Simulation summary

We ran r2SCAN on BiI6InRb2 (Fm-3m) and found that its harmonic average of the effective mass of holes over crystal directions is 0.042 m_0. We ran HSE06 on Sn substituting for Ta in TaW2Mo3 (P4/mmm) (1 in 4) and found that its density of states within about 0.4 eV of the Fermi energy is 0.425 states/eV per atom. We ran r2SCAN+D3(BJ) on a P-for-Se substitution (site 1 of 3) in ordered WS0.5Se1.5 (Pmm2) (sublattice concentration 1/12) and found that its cell length a is 3.269 Å, its cell length b is 12.76 Å, its cell parameter along the c axis is 5.659 Å, its mean distance between the dopant and its 3 nearest neighbours is 2.391 Å and its volumetric strain based on volume per atom is -1.114 %. When a 2D form of BaF12Rh2 (P-1) (2-layer-thick film) is calculated with HISS, the net magnetization is 0.27 μB per atom. When Hg5Se4Te4Zn3 (Cm) is calculated with r2SCAN, the average distance from Zn to its 4 nearest neighbors is 2.571 Å and the average distance from Hg to its 4 nearest neighbors is 2.766 Å. When a 2D form of S6Se2Sn3Ta (Pm) (layer count 1) is calculated with rVV10, the cleaving energy is 0.35 J m-2. When a neutral Al vacancy (next to 8 Al, 2 Cu and 2 Ta) in TaMoCuAl8 (Cm) (33-atom cell) is calculated with LDA, the density of states within about 0.4 eV of the Fermi energy is 0.335 states/eV per atom. When a Cu-for-Pt substitution in B20 AlPt (P2_13) (sublattice concentration 1/16) is calculated with PBEsol, the energy of substitution is 1.33 eV. When a (100) thin film of B2Ta2W (around 12 Å in thickness, indices relative to the ordered structure's axes) is calculated with HSE06, the calculated bandgap is 0.00 eV. We ran HSE06 on a neutral vacant W site in Pt5W (R32) (24-atom supercell, W-rich conditions) (remark: doubtful: it includes the strain energy of another functional's geometry) and found that its defect formation enthalpy ΔH_f is 2.28 eV. When a (110) thin film of MoPdPt (film thickness ~11 Å, plane indexed on the ordered lattice, Au replacing the outermost Pd atoms) is calculated with SG4, the calculated bandgap is 0.00 eV. We ran vdW-DF-cx on Ga substituting for Si in La2Ni2GeSi (P4mm) (1 in 4) and found that its density of states within about 0.4 eV of the Fermi energy is 0.833 states/eV per atom.